Simulation summary

According to r²SCAN+rVV10//rev-vdW-DF2, Ta((CH3)3CN)(HN(CH3)2)(N(CH3)2)2(NH) adsorbed on N-terminated ε-TaN(10-11) (remark: the same calculation in rev-vdW-DF2 missed its lab check) has a formation energy (against Ta(s), CH4(g), NH3(g) and H2(g)) of 3.32 eV.
At the rev-vdW-DF2//r²SCAN+rVV10 level, H2 adsorbed on β-Si3N4(0001) with 6.0 OH and 6.0 NH per nm², carrying the product of O-H* + MoO2(acac)2 → O-MoO2(acac)* + Hacac (A = 1.50 nm² per cell) (remark: not checked against measurements; the slab has a lower form) shows a molecular adsorption energy (negative if bound) of -0.04 eV.
At the transition-state theory on rev-vdW-DF2//r²SCAN+rVV10 level, the etch step *MoO2Cl + *Cl → MoO2Cl2(g) (the Mo is an adatom, and takes Cl from the terrace) on Mo(110) whose terrace holds 5.4 Cl atoms per nm² (surface area of 1.12 nm² per cell) (remark: not checked against measurements; the products lie above the transition state) shows a log10 of the rate constant of crossing the barrier in s⁻¹ (from the start of the path, 25 °C) of 10.9, a log10 of the rate constant of crossing the barrier in s⁻¹ (from the start of the path, 250 °C) of 11.7 and a log10 of the rate constant of crossing the barrier in s⁻¹ (from the start of the path, 600 °C) of 12.1.
At the r²SCAN level, an O atom (bonded to 1 Ga and 2 Zn; 3.85 Å from the defect) at interstitial H (charge -1; as a hydroxyl; nearest metals Zn at 2.5 Å, Zn at 2.5 Å, Zn at 2.6 Å, Zn at 2.8 Å and Zn at 3.0 Å) in amorphous InGaZnO_x (In/Ga/Zn molar ratio 1/3/6) (remark: such values missed their lab check; a learned potential made the glass; it may ionize in a larger cell; metals trap two of the electrons, and in HSE06 such forms are almost never as stable as charge +1; the sign means little, as η is near 1) shows a quadrupole coupling C_Q of ¹⁷O of 3.22 MHz and a field-gradient asymmetry η of 0.99.
At the ωB97X-D3(BJ) level, gaseous Mo(NtBu)(NH2) (name: amido(tert-butylimido)molybdenum) shows a zero-point energy of 4.114 eV.
According to r²SCAN+rVV10, the removal of one surface atom as HfBr4(g) on initially bare amorphous HfO2 slab with 2.5 O/nm² removed and 2 Br added in place of each (surface area of 1.20 nm² per cell) (remark: not checked against measurements; a rebuilt layer, which a real surface needn't reach; an upper bound; one patch of a glass that a learned potential made) has a removal energy (at the easiest site found, with any ligands taken from the surface) of 6.32 eV.
At the RPBE level, S substituting for Al at the Al3Sc(111)/N-terminated TiN(111) coincidence interface (one impurity atom per 0.87 nm², near-coincidence match of 1:4 surface cells, in-plane rotation 0°, misfit accommodated by straining TiN -3.4% and -3.4%) (remark: not checked against measurements; an idealized interface, with no sites tried inside the TiN) shows a segregation energy from a substitutional site in bulk Al3Sc (negative if bound) (most stable site) of -0.42 eV.
At the r²SCAN+rVV10 level, tantalum incorporated on the germanium sublattice (Ta_Ge) in rhombohedral germanium monotelluride (remark: this charge state isn't settled) shows a Bader charge of the Ta atom (defect charge -1) of 1.07 e.